DFT results

Within PBEsol, C4 P2 Sn2 Ti7 W1 [Aem2] (dopants far apart) is found to have a density of states within about 0.4 eV of the Fermi level of 0.422 states/eV per atom and an interaction energy of the pair (negative for attraction) of 0.150 eV.
Within HSE06, the O_C defect in C1 Si7 Sn2 [R3m] (1 of 4 replaced) is found to have a density of states within about 0.4 eV of the Fermi level of 0.064 states/eV per atom.
Ag1 Au1 In2 Pd2 [Cm] was studied in BEEF-vdW, where its density of states within about 0.4 eV of the Fermi level equals 0.372 states/eV per atom.
Cu3 Si2 Sr1 [P63/mmc] was studied in r2SCAN+D3(BJ), where its density of states within about 0.4 eV of the Fermi level equals 0.343 states/eV per atom.
Within PBEsol, the V_Ca× defect in Ca4 In1 Zn3 [I4/mmm] (32-atom host supercell) (remark: doubtful) is found to have a density of states within about 0.4 eV of the Fermi level of 0.664 states/eV per atom.
Within HSE06, the N_O defect in Hf2 O1 [Pnnm] (1 of 8 replaced) is found to have a density of states within about 0.4 eV of the Fermi level of 0.250 states/eV per atom.
The Zn_Au× defect in Au1 Pd4 Zn5 [P4/mmm] (40-atom host supercell) was studied in PBEsol, where its density of states within about 0.4 eV of the Fermi level equals 0.257 states/eV per atom.
Within PBEsol, the Ti_Y defect in N2 Y1 Zr1 [P4/mmm] (1 of 8 replaced) is found to have a density of states within about 0.4 eV of the Fermi level of 0.266 states/eV per atom.
Within PBEsol, Fe13 Ge3 [Pm-3m] is found to have a density of states within about 0.4 eV of the Fermi level of 0.976 states/eV per atom, a spin polarisation near the Fermi level of -1.17 % and a largest spin moment on one atom of 2.478 μB.
Within HSE06, RhSn2 [I4/mcm] is found to have a density of states within about 0.4 eV of the Fermi level of 0.290 states/eV per atom.
The V_Nb× defect (site 4 of 5) in C2 N4 Nb5 W1 [P3m1] (48-atom host supercell) was studied in r2SCAN, where its density of states within about 0.4 eV of the Fermi level equals 0.262 states/eV per atom.
Within r2SCAN, Ba6Mg2In [Fmmm] is found to have a density of states within about 0.4 eV of the Fermi level of 0.997 states/eV per atom.